SrMgO4 (C2), +0.5% biaxial strain in the (100) plane
functional: GGA-PBEsol
hole mass (harmonic mean over directions): 1.766 m_e
median energy of the optical transitions: 9.435 eV
energy relative to the unstrained cell: 0.236 meV/atom
mean in-plane stress, positive in tension: 0.941 GPa

HfMo8 (I4/mmm)
functional: HSE
formation energy: -0.03 eV per atom

CsTaAs2O8 (C2/m)
functional: SevenNet-l3i5+D3(BJ) (machine-learned potential)
formation energy: -1.85 eV per atom

ScInBr6 (Fm-3m)
functional: HSE
calculated band gap: 1.98 eV

TaNi6Cd (P4/mmm), -1% biaxial strain in the (001) plane
functional: r²SCAN
reflectance at 589 nm: 65.25 %
refractive index at 589 nm: 2.788
extinction coefficient at 589 nm: 4.212
refractive index at 193 nm: 1.195
extinction coefficient at 193 nm: 2.058

MnRh2In (P4/mmm), +1% biaxial strain in the (001) plane
functional: LAK
density of states within about 0.2 eV of the Fermi level: 0.264 states/eV per atom
mean Fermi velocity: 6.592 10⁵ m/s
spin polarisation near the Fermi level: 9.93 %
largest spin moment on one atom: 4.006 μB

CdSnSTe (Cm), at 4.5 GPa
functional: GGA-PBEsol
lattice constant a: 13.85 Å
lattice constant b: 8.143 Å
lattice constant c: 8.042 Å
density: 6.927 g/cm³
mean distance to the nearest neighbour: 2.777 Å
shortest distance from S to its first shell of neighbours: 2.665 Å

ordered In0.8Ga0.2N (I4/m), -0.8% uniaxial strain along [100]
functional: GFN1-xTB (tight binding)
energy relative to the unstrained cell: 0.560 meV/atom
uniaxial stress, positive in tension: -1.704 GPa

Sr4Zr3O10 (I4/mmm), +1% uniaxial strain along [100]
functional: r²SCAN
hole mass (harmonic mean over directions): 1.409 m_e
energy relative to the unstrained cell: 1.152 meV/atom
uniaxial stress, positive in tension: 2.635 GPa

RhFeNi2O6 (R3), R3 order with 50% unlike pairs
functional: SevenNet-0 (machine-learned potential)
bulk modulus: 121 GPa

La2Ru2CPb2 (C2/m), at 0.5 GPa
functional: PET-OMat-S (machine-learned potential)
volume: 23.1 Å³ per atom

Rh2AgGe (P4/mmm), P4/mmm order with 33% unlike pairs
functional: SCAN+rVV10
calculated band gap: 0.00 eV